First-principles data

At the r2SCAN ΔSCF on r2SCAN+rVV10 geometries level, a C atom (bonded to 3 H and C; one of 3 alike) of intact adsorbed (2,4-dimethylpentadienyl)(ethylcyclopentadienyl)ruthenium on clean W(110) (θ = 0.88 nm⁻²) (remark: not checked against measurements; partly dissociated, with a bond stretched by over 18%) shows a core-level C 1s binding-energy shift (relative to C bonded to 3 H and C in gaseous Ru(EtCp)(dmpd), C-C 1.50 Å, after adding the adsorbate-free surface's work function) of -0.33 eV, an initial-state part of the C 1s shift (relative to C bonded to 3 H and C in gaseous Ru(EtCp)(dmpd), C-C 1.50 Å, after adding the adsorbate-free surface's work function) of 1.61 eV and a final-state (screening) part of the C 1s shift (relative to C bonded to 3 H and C in gaseous Ru(EtCp)(dmpd), C-C 1.50 Å, after adding the adsorbate-free surface's work function) of -1.94 eV. At the r2SCAN ΔSCF on r2SCAN+rVV10 geometries level, a C atom (in C2H6AlO; bonded to 3 H and Al) of the adsorbed product of the step O-AlMe2* + N2O → O-AlMe(OMe)* + N2 (earlier: AlMe3 monomer binds at O-H and loses Me as CH4) on α-cristobalite SiO₂(101) slab with single (Q3) silanols at a coverage of 4.9 nm⁻² (θ = 0.61 nm⁻²) (remark: not checked against measurements; the product may have lower forms) shows a C 1s binding energy shift relative to C bonded to 3 H and Al in gas-phase trimethylaluminum of -0.37 eV, an initial-state component of the C 1s chemical shift with respect to C with one Al and 3 H neighbours in trimethylaluminium vapour of 0.13 eV and a ΔBE_final(C 1s) vs. gas-phase AlMe3, C with 3 H and Al neighbours of -0.50 eV. According to r2SCAN ΔSCF on r2SCAN+rVV10 geometries, a C atom (in C7H20NSi, which has no bond to the surface; bonded to 3 H and Si; C-Si 1.85 Å; one of 2 alike) of reacted SiMe3(NEt2) (turned into C7H20NSi (with H from the slab, with no bond to the surface)) on hydroxylated anatase TiO2(001), with 4.7 terminal OH per nm² (coverage 0.78 per nm²) (remark: not checked against measurements; the real surface's full reconstruction is left out; other products may be lower) has a core-level C 1s binding-energy shift (relative to C bonded to 3 H and Si in gaseous SiMe3(NEt2)) of 0.63 eV, an initial-state part of the C 1s shift (relative to C bonded to 3 H and Si in gaseous SiMe3(NEt2)) of 1.65 eV and a final-state (screening) part of the C 1s shift (relative to C bonded to 3 H and Si in gaseous SiMe3(NEt2)) of -1.02 eV. According to r2SCAN ΔSCF on HSE06 geometries, a C atom (bonded to 4 Si at 1.83 to 2.18 Å; 3.1 Å from the defect's centre; 1.3 Å into the 4H-SiC from the interface at the Si face (0001) of 4H-SiC) at a C vacancy (charge -2; 3.8 Å into the 4H-SiC from the interface at the Si face (0001) of 4H-SiC) in a stack of SiO₂ on polar 4H-SiC surfaces (remark: atoms' shifts narrowly missed their lab check; one small model of the interface) has a C 1s core-level shift relative to the mean binding energy inside defect-free 4H-SiC of -1.27 eV. According to r2SCAN ΔSCF on r2SCAN+rVV10 geometries, a C atom (in C2H5; bonded to 2 H and C, and to Pt of the surface) of the adsorbed product of the step ZnEt2 → ZnEt* + Et* on clean Pt(111) (θ = 0.94 nm⁻²) (remark: not checked against measurements; the program warned about the relaxation's electronic state; the product may have lower forms) has a ΔBE (C 1s, adsorbate-free surface WF added) vs. C bonded to 3 H and C in DEZn gas of -1.46 eV, an initial-state part of the C 1s shift (relative to C bonded to 3 H and C in gaseous ZnEt2, after adding the adsorbate-free surface's work function) of 1.92 eV and a final-state (screening) part of the C 1s shift (relative to C bonded to 3 H and C in gaseous ZnEt2, after adding the adsorbate-free surface's work function) of -3.38 eV. At the RPBE ΔSCF on r2SCAN+rVV10 geometries level, a C atom (in CO; bonded to O, and to Ir of the surface) of the adsorbed product of the step Ni(CO)4 → Ni(CO)3* + CO* on clean Ir(111) (θ = 0.98 nm⁻²) (remark: not checked against measurements; the product may have lower forms) shows a C 1s BE shift (adsorbate-free surface WF added, ref. C bound to O and Ni in Ni(CO)₄ gas) of -2.39 eV. According to PBEsol ΔSCF on r2SCAN+rVV10 geometries, a C atom (bonded to 3 H and Al, and to Ge of the surface) of intact adsorbed AlMe3 on bare Ge(100), with buckled dimers (p(2×2)) (coverage 0.78 per nm²) (remark: not checked against measurements; at best metastable, as a reacted form is lower) has a C 1s binding energy shift relative to C bonded to 3 H and Al in gas-phase trimethylaluminum of -0.26 eV. According to HSE06 ΔSCF on r2SCAN+rVV10 geometries, a C atom (in C2H7N, which has no bond to the surface; bonded to 3 H and N; one of 2 alike) of reacted Hf(NMe2)4 (split into C6H19HfN3 (with H from the slab, on Hf and O) and C2H7N (with H from the slab, with no bond to the surface)) on hydroxylated (1̄11) facet of m-HfO₂ bearing 2.3 terminal and 2.3 bridging OH groups plus 2.3 adsorbed H₂O per nm² (θ = 0.76 nm⁻²) (remark: not checked against measurements; other products may be lower) has a core-level C 1s binding-energy shift relative to C bonded to 3 H and N in gaseous Hf(NMe2)4, a mean over 8 such atoms of 0.34 eV. According to PBEsol ΔSCF on r2SCAN+rVV10 geometries, a C atom (in C2H5Zn; bonded to 3 H and C) of the adsorbed product of the step Si-H* + ZnEt2 → Si-ZnEt* + C2H6 on H-terminated Si₀.₅Ge₀.₅(100)-(2×1) (one H per dimer atom) (θ = 0.82 nm⁻²) (remark: not checked against measurements; one random arrangement of the alloy; the product may have lower forms) has a core-level C 1s binding-energy shift relative to C bonded to 3 H and C in gaseous ZnEt2 of -1.15 eV. According to HSE06 ΔSCF on r2SCAN+rVV10 geometries, a C atom (in C2H8N, which has no bond to the surface; bonded to 3 H and N; one of 2 alike) of reacted HNMe2 (turned into C2H8N (with H from the slab, with no bond to the surface)) on hydroxyl-covered α-Al₂O₃(0001) bearing 5.1 bridging and 5.1 terminal OH per nm² (θ = 0.73 nm⁻²) (remark: not checked against measurements; other products may be lower) has a carbon 1s core-electron binding-energy shift relative to C bonded to 3 H and N in gaseous HNMe2 of 1.23 eV. According to PBEsol ΔSCF on r2SCAN+rVV10 geometries, a C atom (bonded to 3 H and C; one of 3 alike) of intact adsorbed (2,4-dimethylpentadienyl)(ethylcyclopentadienyl)ruthenium on clean Ru(0001) (θ = 0.99 nm⁻²) (remark: not checked against measurements; partly dissociated, with a bond stretched by over 18%) has a core-level C 1s binding-energy shift (relative to C bonded to 3 H and C in gaseous Ru(EtCp)(dmpd), C-C 1.50 Å, after adding the adsorbate-free surface's work function) of -0.11 eV. According to r2SCAN ΔSCF on r2SCAN+rVV10 geometries, a C atom (bonded to 3 H and Si; C-Si 1.85 Å) of intact adsorbed SiMe2(NMe2)2 on bare bixbyite In2O3(111) (coverage 0.56 per nm²) (remark: not checked against measurements) has a C 1s core-electron binding energy shift (ΔCEBE) from C with 3 H and one Si as bonded neighbors in an isolated Me2Si(NMe2)2 molecule of 0.06 eV, an initial-state C 1s CLS (ref.: C bonded to 3 H and Si in gas-phase BDMADMS) of 1.15 eV and a final-state (FS) component of the C 1s core-electron binding energy shift from C coordinated by 3 H and one Si in gas-phase bis(dimethylamino)dimethylsilane (BDMADMS) of -1.09 eV. According to HSE06 ΔSCF on r2SCAN+rVV10 geometries, a C atom (in C6H18N3Ti; bonded to 3 H and N; C-N 1.47 Å; one of 5 alike) of the adsorbed product of the step Ti(NMe2)4 → Ti(NMe2)3* + NMe2* on pristine AlN(101̄0) (θ = 1.08 nm⁻²) (remark: not checked against measurements; the product may have lower forms) has a core-level C 1s binding-energy shift relative to C bonded to 3 H and N in gaseous Ti(NMe2)4, a mean over 8 such atoms of -0.01 eV. At the r2SCAN ΔSCF on r2SCAN+rVV10 geometries level, a C atom (bonded to 3 H and Al; C-Al 1.98 Å) of intact adsorbed AlMe2Cl on β-Si3N4(10-10) with 4.5 NH2 and 4.5 NH per nm² (coverage 0.76 per nm²) (remark: not checked against measurements) shows a ΔBE(C 1s) vs. C bonded to 3 H and Al in AlMe2Cl(g) of -2.14 eV, an initial-state C 1s CLS vs. C bonded to 3 H and Al in gas-phase AlMe2Cl of -1.01 eV and a final-state relaxation contribution to the C 1s BE shift with respect to the C atom bonded to 3 H and Al in the gas-phase dimethylaluminum chloride molecule of -1.13 eV. At the r2SCAN ΔSCF on r2SCAN+rVV10 geometries level, a C atom (bonded to H, 2 C and Ru; one of 4 alike) of intact adsorbed tricarbonyl(1,3-cyclohexadiene)ruthenium on hydroxylated m-ZrO₂(1̄11) at a bridging OH coverage of 4.5 nm⁻² (θ = 0.75 nm⁻²) (remark: not checked against measurements) shows a core-level C 1s binding-energy shift (relative to C bonded to H, 2 C and Ru in gaseous Ru(chd)(CO)3, a mean over 4 such atoms) of -0.83 eV, an initial-state part of the C 1s shift (relative to C bonded to H, 2 C and Ru in gaseous Ru(chd)(CO)3, a mean over 4 such atoms) of 0.19 eV and a final-state (screening) part of the C 1s shift (relative to C bonded to H, 2 C and Ru in gaseous Ru(chd)(CO)3, a mean over 4 such atoms) of -1.02 eV. At the r2SCAN ΔSCF on r2SCAN+rVV10 geometries level, a C atom (in C10H8Mg; bonded to H and 2 C, and to Ta of the surface; one of 2 alike) of reacted MgCp2 (split into C10H8Mg (on Ta) and 2 × H (on Ta)) on clean Ta(110) (θ = 0.81 nm⁻²) (remark: not checked against measurements; other products may be lower) shows a core-level C 1s binding-energy shift (relative to C bonded to H, 2 C and Mg in gaseous MgCp2, after adding the adsorbate-free surface's work function) of -1.20 eV, an initial-state part of the C 1s shift (relative to C bonded to H, 2 C and Mg in gaseous MgCp2, after adding the adsorbate-free surface's work function) of 1.61 eV and a final-state (screening) part of the C 1s shift (relative to C bonded to H, 2 C and Mg in gaseous MgCp2, after adding the adsorbate-free surface's work function) of -2.81 eV.